Calculated properties

formula & space group & theory & result \\
\hline
monoclinic tantalum vanadium oxide (TaVO$_{5}$) & P2/m, monoclinic & PBEsol & formation energy -2.51 eV/atom \\
orthorhombic hafnium titanium niobium nitride (Hf$_{2}$TiNbN$_{4}$) & Cmmm, orthorhombic & SevenNet-0 (machine-learned potential) & bulk modulus 289 GPa \\